DFT results

Calculations on atomic F adsorbed on Al/Cu-terminated η2-CuAl(001) (axes b < c < a) with optB88-vdW//rev-vdW-DF2 (remark: the same calculation in rev-vdW-DF2 missed its lab check on binding energies) yield a harmonic free energy of adsorption at 10 Pa (200 °C) of -4.86 eV, a harmonic free energy of adsorption at 10 Pa (300 °C) of -4.66 eV and a harmonic free energy of adsorption at 10 Pa (400 °C) of -4.45 eV.
With r2SCAN+rVV10//rev-vdW-DF2, we obtain for cyclo[CH2CH2CH2CH2CH2] adsorbed on Al/Cu-terminated θ-CuAl2(101) (remark: the same calculation in rev-vdW-DF2 missed its lab check on binding energies) a harmonic free energy of adsorption at 10 Pa (200 °C) of 0.75 eV, a harmonic free energy of adsorption at 10 Pa (300 °C) of 0.97 eV and a harmonic free energy of adsorption at 10 Pa (400 °C) of 1.19 eV.
With r2SCAN+rVV10//rev-vdW-DF2, we obtain for CH3CH(CH3)NH2 adsorbed on Al-terminated NiAl(100) (remark: the same calculation in rev-vdW-DF2 missed its lab check on binding energies) a harmonic free energy of adsorption at 10 Pa (200 °C) of -0.32 eV, a harmonic free energy of adsorption at 10 Pa (300 °C) of -0.07 eV and a harmonic free energy of adsorption at 10 Pa (400 °C) of 0.18 eV.
Calculations on Al(N(CH3)2)2Cl adsorbed on Al-terminated D023-ZrAl3(110) with rev-vdW-DF2 (remark: this method missed its lab check on binding energies) yield a harmonic free energy of adsorption at 10 Pa (200 °C) of -1.42 eV, a harmonic free energy of adsorption at 10 Pa (300 °C) of -1.11 eV and a harmonic free energy of adsorption at 10 Pa (400 °C) of -0.79 eV.
Calculations on Al(C2H5)2F(ads) on Ni2Al3(10-11) with Al termination with RPBE//rev-vdW-DF2 (remark: the same calculation in rev-vdW-DF2 missed its lab check on binding energies) yield a harmonic free energy of adsorption at 10 Pa (200 °C) of 0.32 eV, a harmonic free energy of adsorption at 10 Pa (300 °C) of 0.60 eV and a harmonic free energy of adsorption at 10 Pa (400 °C) of 0.87 eV.